Calculated properties

1. chalcopyrite CuBS2(110) surface, slab: large: the study of adsorption in HSE06+D4 (starting from r2SCAN's structures) E_ads of CO (HSE06+D4) -0.69 eV
2. TiVSb4 [P4/mcc], no spin: r2SCAN ΔEf -0.22 eV atom⁻¹
3. triclinic Cs3TiS3(1-10) surface [P-1, no. 2]: r2SCAN (remark: perhaps lowered by a distortion) surface energy σ 0.25 J/m2
4. rhombohedral Nd15Al16O48(11-20) surface [R32, no. 155]: r2SCAN surface energy σ 1.52 J/m2
5. Mg4Re25 [I-43m]: r2SCAN magnetic moment 0.00 μ_B/atom
6. rhombohedral thallium(I) hexafluoroantimonate (TlSbF6) [R-3, no. 148]: HSE06 calculated minimum direct energy gap 5.68 eV, calculated fundamental gap including spin–orbit effects 5.41 eV
7. monoclinic SnV2Br6 [C2/m, no. 12]: HSE06 calculated minimum direct energy gap 2.31 eV
8. La2Al2B9 [I4/mmm], dilute Li solute: r2SCAN ΔH_sol(Li on Al site) -0.29 eV, enthalpy of solution of Li substituting for Al at the solubility limit 0.09 eV, ΔV per Li-for-Al substitution 0.5 Å3
9. orthorhombic CuFeO3 [Pnma, no. 62]: r2SCAN+U compression modulus 175 GPa
10. double perovskite La2MgPtO6: r2SCAN ΔEf -2.77 eV atom⁻¹
11. orthorhombic Nb2BC(111) surface [Cmcm, no. 63]: r2SCAN+rVV10 surface energy σ 2.59 J/m2
12. monoclinic Hf4Ir2Pd2Sn2SbAs [C2, no. 5]: r2SCAN atomic volume 20.5 A^3/atom
13. orthorhombic AcInO3 [Imma, no. 74]: r2SCAN shear modulus 59 GPa, Young's modulus of elasticity 157 GPa
14. YHfZrO5Cl [P21/c]: r2SCAN+rVV10 crystal density 6.49 g/cm³, energy relative to the most stable decomposition products 29 meV atom⁻¹, cohesive energy (E_coh) 7.31 eV atom⁻¹
15. orthorhombic Mn4SiB4(010) surface [Immm, no. 71]: r2SCAN electron work function 5.13 eV
16. Ti2GaN [P63/mmc]: r2SCAN compression modulus 172 GPa; vs measured: bulk modulus 189 GPa (hexagonal, fit to compression data up to about 50 GPa)